Calculated properties

a mean-field microkinetic model on rev-vdW-DF2 (worse than guessing on published processes) predicts that thermal ALD of Mo on Mo(111) from MoO2(acac)2, then HCOOH (doses: 10 Pa for 2 s then 100 Pa for 10 s, with 5 s purges, acac: acetylacetonate) (remark: this model missed its lab check; the precursor already loosens a ligand as it lands; the model has no sink for the precursor's carbon, so any that stays limits growth; a real surface may go on oxidising; no growth of Mo, with solid MoC favoured; that may be false, as this functional puts deposition too far uphill; the cycles swing, perhaps falsely, and their mean is taken) has a net GPC (Mo, 200 °C) of 0.00 atoms/nm².
a mean-field microkinetic model on rev-vdW-DF2 (worse than guessing on published processes) predicts that thermal ALD of MoSi2 on Si-terminated hexagonal MoSi2(10-11) from Mo(N(CH3)2)4, then Si3H8 (doses: 10 Pa for 2 s then 100 Pa for 10 s, with 5 s purges) (remark: this model missed its lab check; growth from the precursor alone may be false; the model has no sink for the precursor's carbon, so any that stays limits growth; saturation is unsure, as dense layers rebuild the surface; unlimited, CVD-like growth from an endless supply of gas, with solid C favoured; the precursor alone deposits more if its residues can form a compound) has a net GPC (Mo, 400 °C) of 4500 atoms/nm² and a net GPC (Si, 400 °C) of 9000 atoms/nm².
a mean-field microkinetic model on r2SCAN+rVV10//rev-vdW-DF2 (worse than guessing on published processes) predicts that thermal ALD of Mo₅Si₃ on Si-terminated Mo₅Si₃(110) using MoO₂Cl₂, Si₂Cl₆ and H₂ in sequence (doses: 10 Pa for 2 s then 100 Pa for 10 s then 100 Pa for 10 s, with 5 s purges) (remark: this model missed its lab check; saturation is unsure, as dense layers rebuild the surface; no growth of Mo5Si3, with solid SiO2 favoured; that may be false, as this functional puts deposition too far uphill) has a net GPC (Mo, 100 °C) of 0.00 atoms/nm², a net GPC (Si, 100 °C) of 0.00 atoms/nm², a net GPC (Mo, 200 °C) of 0.00 atoms/nm², a net GPC (Si, 200 °C) of 0.00 atoms/nm², a net GPC (Mo, 300 °C) of 0.00 atoms/nm² and a net GPC (Si, 300 °C) of 0.00 atoms/nm².
a mean-field microkinetic model on rev-vdW-DF2 (worse than guessing on published processes) gives thermal atomic layer deposition of Mo₂N from MoO₂Cl₂ followed by NH₃ on the Mo/N-terminated (001) surface of β-Mo₂N (doses: 10 Pa for 2 s then 100 Pa for 10 s, with 5 s purges) (remark: this model missed its lab check; the model lacks some of a nitride's states, so a lack of growth may be false; saturation is unsure, as dense layers rebuild the surface; self-limited growth, off the film's composition) a net GPC (Mo, 400 °C) of 0.25 atoms/nm² and a net GPC (N, 400 °C) of 0.25 atoms/nm².